Calculated properties

When gaseous Ta(NtBu)Cl (name: (tert-butylimido)chlorotantalum) is calculated with B2GP-PLYP-D3(BJ)//ωB97X-D3(BJ), the S–T gap E_triplet − E_singlet (without ZPVE) is 0.12 eV.
We ran a collision-limit estimate on ωB97M-V//PBE0-D3(BJ) on the gas-phase reaction Si(NMe2)(OH)3 → Si(NMe2)(OH)2 + OH (remark: not checked against measurements) and found that its log10 of the upper limit to the high-pressure-limit rate constant (s⁻¹) at 200 °C is -44.4, its log10 of the upper limit to the high-pressure-limit rate constant (s⁻¹) at 300 °C is -33.5 and its log10 of the upper limit to the high-pressure-limit rate constant (s⁻¹) at 400 °C is -25.9.